Calculated properties

[HSE06@PBE] As2O6Pb in No. 162, on the lattice of HgAs2O6: theoretical bandgap = 2.9 eV
[HSE03] ZnSe in Fm-3m: theoretical bandgap = 0.0 eV; vs experiment: ZnSe (zincblende, F-43m): band gap = 2.7 eV (298 K)
[HSE06] CSi in No. 156, at 7.5 GPa: theoretical bandgap = 2.7 eV; vs experiment: CSi (α, P63mc) at ambient pressure: band gap = 3.02 eV (indirect)
[HSE06@PBE] Ba2HN in No. 166, +0.5% biaxial strain in the (0001) plane: theoretical bandgap = 2.0 eV
[vdW-DF-cx] CHf2N2V in No. 156: theoretical bandgap = 0.0 eV
[GW (G₀W₀@PBE)] rock-salt LiBr in Fm-3m: theoretical bandgap = 7.4 eV; vs experiment: band gap = 7.95 eV (NaCl structure)
[HSE06] antifluorite Rb2Te in Fm-3m, -1% uniaxial strain along [001]: theoretical bandgap = 2.6 eV; vs experiment: unstrained Rb2Te (phase not stated): band gap = 3.3 eV
[WC] AsB2Sb in No. 160: theoretical bandgap = 0.6 eV